First-principles data

At the Boltzmann equation in the hybrid HSE06 level, Zn<sub>2</sub>W<sub>3</sub>O<sub>8</sub> (space group #186) (temperature: 300) shows a direction-averaged lattice thermal conductivity κ<sub>lat</sub> at 300 K from the HSE06 phonon BTE of 11.66 W/m-K, a lattice contribution to the thermal conductivity at 300 K, minimized over direction (Boltzmann equation, HSE06 hybrid functional) of 6.53 W/m-K, a κ<sub>L</sub> anisotropy (max/min) at 300 K from the HSE06 phonon BTE of 2.18, an average phonon linewidth as a percentage of frequency at 300 K from a BTE calculation at the HSE06 level of 1.09 % and an off-diagonal fraction κ<sub>OD</sub>/κ<sub>L</sub> at 300 K from phonon Boltzmann transport at the HSE06 level of 2.15 %.

At the Boltzmann equation in the hybrid HSE06 level, BaCu<sub>2</sub>O<sub>4</sub> (space group #65) (temperature: 300) shows a direction-averaged lattice thermal conductivity κ<sub>lat</sub> at 300 K from the HSE06 phonon BTE of 13.34 W/m-K, a lattice contribution to the thermal conductivity at 300 K, minimized over direction (Boltzmann equation, HSE06 hybrid functional) of 3.81 W/m-K, a κ<sub>L</sub> anisotropy (max/min) at 300 K from the HSE06 phonon BTE of 8.17, an average phonon linewidth as a percentage of frequency at 300 K from a BTE calculation at the HSE06 level of 1.47 % and an off-diagonal fraction κ<sub>OD</sub>/κ<sub>L</sub> at 300 K from phonon Boltzmann transport at the HSE06 level of 1.91 %.

According to Boltzmann equation in the hybrid HSE06, Li<sub>4</sub>Cu<sub>2</sub>NbVS<sub>8</sub> (space group #115) (temperature: 300) has a direction-averaged lattice thermal conductivity κ<sub>lat</sub> at 300 K from the HSE06 phonon BTE of 3.94 W/m-K, a smallest eigenvalue of the HSE06 κ<sub>l</sub> tensor at 300 K of 2.37 W/m-K, a κ<sub>L</sub>,max/κ<sub>L</sub>,min (HSE06, 300 K) of 3, a mean relative phonon linewidth at 300 K (HSE06) of 4.1 % and an off-diagonal fraction κ<sub>OD</sub>/κ<sub>L</sub> at 300 K from phonon Boltzmann transport at the HSE06 level of 3.26 %.

At the Boltzmann equation in the hybrid HSE06 level, BaSnIr2O6 (space group R-3) (temperature: 300) shows a direction-averaged lattice thermal conductivity κ<sub>lat</sub> at 300 K from the HSE06 phonon BTE of 16.63 W/m-K, a smallest eigenvalue of the HSE06 κ<sub>l</sub> tensor at 300 K of 4.25 W/m-K, a κ<sub>L</sub>,max/κ<sub>L</sub>,min (HSE06, 300 K) of 5.4, a mean relative phonon linewidth at 300 K (HSE06) of 0.7 % and an off-diagonal fraction κ<sub>OD</sub>/κ<sub>L</sub> at 300 K from phonon Boltzmann transport at the HSE06 level of 1.27 %.